DFT results

crystal	system	theory	remark	change in ionisation energy from the bare film (from the bulk band edge, mean of both faces) [eV]
unsupported 6-cation-layer ZrO2 (100) slab cleaved from the monoclinic P21/c phase	each surface carrying 1 added H2O per 28 Å²	one-shot HSE06 on r²SCAN+rVV10 orbitals and geometries	not checked against measurements; sensitive to the arrangement of H	-0.86
polar o-phase (Pca21) HfO2 (111) film with 5 layers of metal ions and vacuum on both sides	polar axis [001], adsorbed species: NH2⁻ (positive face) and H⁺ (negative face), 1 each per 45 Å²	one-shot HSE06 on r²SCAN+rVV10 orbitals and geometries	not checked against measurements; sensitive to the arrangement of H	-0.81
unsupported 5-cation-layer Hf0.5Zr0.5O2 (111) slab cleaved from the monoclinic P21/c phase	alternating Hf and Zr planes, 1 HCl adsorbed per 49 Å² cell on each surface	one-shot HSE06 on r²SCAN+rVV10 orbitals and geometries	not checked against measurements; sensitive to the arrangement of H	0.82
free-standing brookite TiO2(001) slab with 6 cation layers	5 adsorbed HF per face per 50 Å² surface unit cell, indices based on a 9.2 × 5.4 × 5.1 Å unit cell	one-shot HSE06 on r²SCAN+rVV10 orbitals and geometries	not checked against measurements; some molecules are loosely bound and turn easily; sensitive to the arrangement of H	0.23